dielectric-dependent range-separated hybrid r²SCAN predicts that Sb on Ge's site in free-standing monolayer GeS (puckered) (remark: such values missed their lab check) has a trap level E_t − E_v (0/+1) of 1.83 eV, a trap depth E_c − E_t (0/+1) of 1.63 eV, an ε(+1/0) − E_vac of -4.31 eV, a trap level E_t − E_v (−1/0) of 2.22 eV, a trap depth E_c − E_t (−1/0) of 1.24 eV and an ε(0/-1) − E_vac of -3.92 eV.

HSE06 on r²SCAN geometries gives a single interstitial Al atom in a-Si2N2O (cell average, taking the minimum-energy configuration from each cell) (remark: not checked against measurements; a learned potential made the glass; charge or spin leaves the guest in some cells; the guest binds to a flaw of the glass in some cells) a trap level E_t − E_v (0/+1) of 2.79 eV.

r2SCAN predicts that a vacancy of Hf in HfSiO4 (I41/amd) (net spin 1 μB at charge +1 and 0 μB at charge 0) (remark: this method missed its lab check) has a trap level E_t − E_v (0/+1) of 0.23 eV and a trap depth E_c − E_t (0/+1) of 5.76 eV.

r²SCAN+rVV10+SOC gives W on Se's site beside a vacancy of Se across the layer in free-standing monolayer 2H-WSe2 (remark: such values missed their lab check) a trap level E_t − E_v (−1/0) of 1.22 eV, a trap depth E_c − E_t (−1/0) of 0.20 eV and an ε(0/-1) − E_vac of -3.87 eV.

HSE06 predicts that interstitial O in amorphous In-Ga-Zn oxide (In:Ga:Zn = 2:3:1) (at a site where it rests at charge 0 as a peroxide ion, with O bonded to In at 2.12 Å, In at 2.19 Å, and O bonded to Ga at 2.00 Å, Ga at 2.03 Å) (remark: a learned potential made the glass; not checked against measurements, and a related check on crystals missed; one site in one model) has a trap level E_t − E_v (−2/0) of 1.53 eV.

r²SCAN with HSE06 band edges predicts that N_i in ZnSe (zinc selenide) (remark: a lower state may be missing; the host's gap may be too narrow) has a trap level E_t − E_v (0/+1) of 0.70 eV, a trap depth E_c − E_t (0/+1) of 1.72 eV, a trap level E_t − E_v (−1/0) of 1.84 eV and a trap depth E_c − E_t (−1/0) of 0.58 eV.

DD-r²SCAN predicts that Hf_i in monoclinic hafnium oxide (No. 14) (spin magnetic moments of 1 and 0 μB in charge states +3 and +2, respectively) has a trap level E_t − E_v (+2/+3) of 4.53 eV and a trap depth E_c − E_t (+2/+3) of 2.05 eV.

DD-RSH-CAM predicts that Hf_Si in α-quartz silica (No. 154) (remark: spin-orbit coupling matters here, and is left out; less sure for a partly filled d or f shell; the carriers may be the host's own; the host's gap may be too wide) has a trap level E_t − E_v (−2/0) of 9.39 eV and a trap depth E_c − E_t (−2/0) of 1.54 eV.

G0W0@r²SCAN + r²SCAN+rVV10 relaxation energies predicts that Mn on W's site in 2H-WS2 (P63/mmc) (remark: less sure for a partly filled d or f shell; not converged with the cell's size; not checked against measurements) has a trap level E_t − E_v (0/+1) of 0.38 eV.

HISS gives the (Sc_Ga + V_N) complex in GaN (gallium nitride) (spin magnetic moments of 1 and 0 μB in charge states +2 and +1, respectively) (remark: this method missed its lab check) a trap level E_t − E_v (+1/+2) of 0.82 eV and a trap depth E_c − E_t (+1/+2) of 3.24 eV.

DD-RSH-CAM predicts that Ru_i in InSb (indium antimonide) (remark: an unsure finite-size correction; a lower state may be missing; spin-orbit coupling matters here, and is left out; a less sure level; less sure for a partly filled d or f shell; the guest may have taken a host atom's site; this method missed its lab check) has a trap level E_t − E_v (0/+1) of 0.14 eV and a trap depth E_c − E_t (0/+1) of 0.29 eV.

HSE06 gives Na_C in diamond (carbon) (most stable geometry for each charge state) (remark: the spin is unsure) a trap level E_t − E_v (0/+1) of 1.49 eV, a dε(+1/0)/dP, referenced to the VBM of -1 meV/GPa and a d(E_C − E_T)/dp, +1/0 level of 6 meV/GPa.

HISS predicts that Rh_i in 4H-silicon carbide (spin magnetic moments of 0 and 1 μB in charge states +3 and +2, respectively) (remark: this method missed its lab check) has a trap level E_t − E_v (+2/+3) of 0.77 eV and a trap depth E_c − E_t (+2/+3) of 2.91 eV.

dielectric-dependent range-separated hybrid r²SCAN predicts that Sb adatom on a freestanding InSe monolayer (remark: the same atoms are lower as another defect; such values missed their lab check) has a trap level E_t − E_v (−1/0) of 1.97 eV, a trap depth E_c − E_t (−1/0) of 1.21 eV and an ε(0/-1) − E_vac of -4.98 eV.

r²SCAN with HSE06 band edges gives Ta on Y's site in cubic Y2O3 (Ia-3) (on the 24d site with 6 O neighbours at a mean 2.28 Å) (remark: spin-orbit coupling matters here, and is left out; less sure for a partly filled d or f shell; the carriers may be the host's own; a charge may not be stable; the host's gap may be too narrow) a trap level E_t − E_v (−1/0) of 5.15 eV and a trap depth E_c − E_t (−1/0) of 0.51 eV.

DD-r²SCAN gives the (B_Si + H_i) complex in beta-silicon nitride (overall spin moment 1 μB when the defect charge is -1, 0 μB when it is -2, metastable arrangement when it is -2) (remark: one charge is never the lowest (negative U); it has rearranged away from the named sites; the pair isn't bound at some charges) a trap level E_t − E_v (−2/−1) of 3.91 eV and a trap depth E_c − E_t (−2/−1) of 3.04 eV.

G0W0@r²SCAN + r²SCAN+rVV10 relaxation energies gives Sb_Cd in hexagonal cadmium sulfide (remark: not converged with the cell's size; not checked against measurements) a trap level E_t − E_v (+1/+2) of 0.54 eV.

r²SCAN+rVV10 gives Ge_Sn point defect in suspended monolayer 1T-SnS2 (remark: the carrier is lower when delocalised; one charge is never the lowest in HSE06 (negative U); such values missed their lab check) a trap level E_t − E_v (+1/+2) of 0.15 eV, a trap depth E_c − E_t (+1/+2) of 1.81 eV, an ε(+2/+1) − E_vac of -6.97 eV, a trap level E_t − E_v (0/+1) of -0.40 eV, a trap depth E_c − E_t (0/+1) of 2.35 eV and an ε(+1/0) − E_vac of -7.51 eV.

HSE06 + a hydrogenic model with r²SCAN's band mass predicts that Se on As's site in zinc-blende AlAs (F-43m) (remark: this method missed its lab check) has a trap level E_t − E_v (0/+1) of 2.05 eV and a trap depth E_c − E_t (0/+1) of 0.04 eV.

HSE06 + a hydrogenic model with r²SCAN's band mass predicts that Hf_In in cubic ordered In0.75Al0.25As (No. 215) (ordered alloy) (remark: spin-orbit coupling matters here, and is left out; less sure for a partly filled d or f shell; this method missed its lab check) has a trap level E_t − E_v (0/+1) of 1.04 eV and a trap depth E_c − E_t (0/+1) of 0.00 eV.

dielectric-dependent range-separated hybrid r²SCAN gives S-doped Janus 2H-MoSSe monolayer, S on the Mo sublattice, free-standing (remark: an unsure charge correction; such values missed their lab check) a trap level E_t − E_v (−2/−1) of 2.78 eV, a trap depth E_c − E_t (−2/−1) of -0.19 eV and an ε(-1/-2) − E_vac of -3.56 eV.

HSEsol predicts that Mg on Ga's site in beta-Ga2O3 (C2/m) (in its lowest form at each charge) (remark: not checked against measurements) has a trap level E_t − E_v (0/+1) of 0.36 eV, a dε(+1/0)/dP, referenced to the VBM of -11 meV/GPa and a d(E_C − E_T)/dp, +1/0 level of 55 meV/GPa.

dielectric-dependent range-separated hybrid r²SCAN predicts that freestanding 1T-ZrSe2 monolayer with one Cl adatom (remark: a shallow level, mostly set by the cell's size; depends on the cell's size; one charge is never the lowest in HSE06 (negative U); such values missed their lab check) has a trap level E_t − E_v (−1/0) of 0.50 eV, a trap depth E_c − E_t (−1/0) of 1.32 eV and an ε(0/-1) − E_vac of -5.99 eV.

HISS gives Ti_i in Ge (germanium) (spin magnetic moments of 2 and 3 μB in charge states +2 and +1, respectively) (remark: this method missed its lab check) a trap level E_t − E_v (+1/+2) of 0.33 eV and a trap depth E_c − E_t (+1/+2) of 0.73 eV.

rev-vdW-DF2 gives freestanding 1T-HfSe2 monolayer with one H adatom (remark: the same atoms are lower as another defect; such values missed their lab check) a trap level E_t − E_v (−1/+1) of 0.50 eV, a trap depth E_c − E_t (−1/+1) of 0.06 eV and an ε(+1/-1) − E_vac of -5.19 eV.

HSE06 predicts that Co on Ga's site in InGaZnO4 (P2/m) (with its cations ordered, in its lowest form at each charge) (remark: the spin is unsure; not checked against measurements) has a trap level E_t − E_v (0/+1) of 0.43 eV, a dε(+1/0)/dP, referenced to the VBM of 5 meV/GPa and a d(E_C − E_T)/dp, +1/0 level of 18 meV/GPa.

r²SCAN+rVV10 on r²SCAN geometries predicts that an extra Cu atom in organosilicate glass (SiCOH) with one methyl group to each Si (mean over cells' lowest sites) (remark: not checked against measurements; the glass is a bond-switching model; inside a band) has a trap level E_t − E_v (+1/+2) of -0.32 eV.

dielectric-dependent range-separated hybrid r²SCAN gives free-standing 2H-MoS2 monolayer with Na at the Mo site (remark: such values missed their lab check) a trap level E_t − E_v (−2/−1) of 2.48 eV, a trap depth E_c − E_t (−2/−1) of 0.27 eV and an ε(-1/-2) − E_vac of -4.18 eV.

PBEsol on r²SCAN geometries gives an extra Al atom in phosphosilicate glass with one P to eight Si (cell average, taking the minimum-energy configuration from each cell) (remark: not checked against measurements; the glass is a bond-switching model) a trap level E_t − E_v (+1/+3) of 0.64 eV.

HSE06 gives C_i in α-alumina (No. 167) (spin magnetic moments of 0 and 1 μB in charge states 0 and -1, respectively) a trap level E_t − E_v (−1/0) of 4.88 eV and a trap depth E_c − E_t (−1/0) of 3.23 eV.

G0W0@r²SCAN + r²SCAN relaxation energies gives Pt on Al's site in wurtzite AlN (P63mc) (remark: spin-orbit coupling matters here, and is left out; less sure for a partly filled d or f shell; a charge may not be stable; an unsure finite-size correction; the host's gap may be too narrow; not converged with the cell's size; not checked against measurements) a trap level E_t − E_v (+2/+3) of 0.14 eV.

rev-vdW-DF2 gives F adatom on a freestanding GaSe monolayer (remark: the same atoms are lower as another defect; its spin or shape changed in this method; such values missed their lab check) a trap level E_t − E_v (−1/0) of 1.03 eV, a trap depth E_c − E_t (−1/0) of 0.83 eV and an ε(0/-1) − E_vac of -4.99 eV.